DFT results

## amorphous InGaZnO4 of low density (5.24 g/cm³), In atom (bonded to 5 O at 2.10 to 2.25 Å), defect-free, quenched sample 1
r2SCAN results
remark: such values missed their lab check, which had only other elements; a learned potential made the glass
¹¹⁵In quadrupolar coupling constant C_Q: 227 MHz
EFG asymmetry parameter η: 0.51

## non-crystalline In₂O₃, In atom (bonded to 6 O at 2.10 to 2.35 Å), undefected host, quenched structure no. 2
r2SCAN results
remark: such values missed their lab check, which had only other elements; a learned potential made the glass
¹¹⁵In quadrupolar coupling constant C_Q: -238 MHz
EFG asymmetry parameter η: 0.29

## amorphous In-Ga-Zn oxide (In:Ga:Zn = 3:1:2), In atom (bonded to 5 O at 2.08 to 2.32 Å), defect-free, quenched sample 2
r²SCAN with semicore states results
remark: such values missed their lab check, which had only other elements; a learned potential made the glass
¹¹⁵In quadrupolar coupling constant C_Q: 427 MHz